DFT results

PET-OMAD-S (machine-learned potential) gives Ga4Sb3P (P-43m) (on the lattice of In4Sb3P) a modulus of rigidity (Hill average) of 23.25 GPa, an E_VRH of 50.16 GPa, a single-crystal elastic constant C11 of 44.75 GPa, a single-crystal elastic constant C12 of 7.39 GPa, a single-crystal elastic constant C44 of 26.91 GPa and a ν_VRH of 0.079.
PET-OMat-S (machine-learned potential) gives TaNb₂P₃ (C2/m) a modulus of rigidity (Hill average) of 54.02 GPa, an E_VRH of 146.1 GPa, a ν_VRH of 0.352, a speed of sound (longitudinal, polycrystalline) of 5.497 km s⁻¹, a transverse sound velocity v_t of the polycrystalline aggregate of 2.627 km s⁻¹ and an elastic Debye temperature θ_D of 347.3 K.
DFT (r2SCAN) gives InBPAs (R3m) a modulus of rigidity (Hill average) of 50.17 GPa, an E_VRH of 125.4 GPa, a single-crystal elastic constant C11 of 136.7 GPa, a single-crystal elastic constant C12 of 46.12 GPa and a single-crystal elastic constant C13 of 44.61 GPa.
PET-OMat-S (machine-learned potential) predicts that NbV₃O₈ (P2/m) has a modulus of rigidity (Hill average) of 92.87 GPa, an E_VRH of 239.3 GPa, a ν_VRH of 0.288, a speed of sound (longitudinal, polycrystalline) of 8.166 km s⁻¹, a transverse sound velocity v_t of the polycrystalline aggregate of 4.453 km s⁻¹ and an elastic Debye temperature θ_D of 664.0 K.